First-principles data

Formula & Symmetry & Theory & Unit cell dimension a [Å] & Lattice constant b [Å] & c [Å] \\
\hline
CoNi3Ge4 & Pm & DFT (r2SCAN) & 5.292 & 3.395 & 5.857 \\